hydroxylated rutile-phase SnO<sub>2</sub>(110) with 4.7 on-top OH and 4.7 bridging OH per square nanometre, surface O atom (bonded to 2 Sn, and to Sn of the adsorbate; 0.6 Å below the adsorbate-free surface's top heavy atom) beside the adsorbed product of the step (O)2Sn(NMe2)2* + H2O → (O)2Sn(NMe2)(OH)* + HNMe2 (earlier: Sn(NMe2)4 binds at O-H and loses NMe2 as HNMe2, then the grafted group loses NMe2 as HNMe2 to another O-H), θ = 0.78 nm⁻²
functional: r2SCAN ΔSCF on r2SCAN+rVV10 geometries
remark: its lab check passed, but had no case like this; one NMe2 had taken a further hydrogen beforehand, which the equation doesn't show; the product may have lower forms
O 1s binding energy (referenced to the vacuum level of the adsorbate-free surface, calibrated to one measured line): 536.16 eV
O 1s binding energy shift relative to the substrate peak: 0.16 eV
initial-state contribution to the substrate-referenced oxygen 1s binding-energy shift: 0.21 eV
O 1s final-state shift vs. the substrate line: -0.05 eV

amorphous In-Zn-O with In:Zn = 5:1, O atom (neighbours In at 2.15 Å (which has 6 O), In at 2.18 Å (4 O), In at 2.20 Å (5 O), In at 2.22 Å (6 O); 3.3 Å from the defect) at an O vacancy with one H 2.5 Å away (charge 0; as H on metal; the missing O was bonded to 3 In and 1 Zn; the metals nearest to the vacant site are In at 2.0 Å, In at 2.4 Å, In at 2.5 Å, In at 2.5 Å and Zn at 3.7 Å)
functional: r²SCAN
remark: a learned potential made the glass; it may ionize in a larger cell; this form is never the stable one in HSE06
s-projected atomic spin population (PAW sphere): 0.005 electrons
p spin population ρ<sub>p</sub> inside the atom's PAW sphere: 0.041 electrons

amorphous In-Zn-O with In:Zn = 2:1, Zn atom (bonded to 5 O; 2.79 Å from the defect) at interstitial H (charge -1; as a hydroxyl; nearest metals In at 2.4 Å, In at 2.7 Å, In at 2.7 Å, In at 2.8 Å and Zn at 2.8 Å)
functional: LAK on r2SCAN geometries
remark: such values missed their lab check; a learned potential made the glass; the structure isn't a minimum in HSE06; it may ionize in a larger cell; metals trap two of the electrons, and in HSE06 such forms are almost never as stable as charge +1
nuclear quadrupole coupling constant C_Q of ⁶⁷Zn: 12.8 MHz

wurtzite ZnO(10-10) fluorinated to 11.9 F nm⁻², etch step *ZnF + *O + HF(g) + H2O(g) → *ZnF-F + *O-H + H2O(g), where F is shared with Zn and Zn (HF splitting its H-F bond over ZnF and O, with H2O as the proton's relay), initial-state d(Zn–O) = 1.88, 1.93, 1.99 Å, d(Zn–F) = 2.05 Å, 1.34 nm² surface cell
functional: r2SCAN+rVV10
remark: the surface is metastable, as it has a lower form
zero-point vibrational energy (ZPVE) correction to the coadsorption energy of the two unreacted molecules: 0.18 eV
zero-point vibrational energy (ZPVE) correction to the reaction energy, with reactants and products at infinite separation: 0.12 eV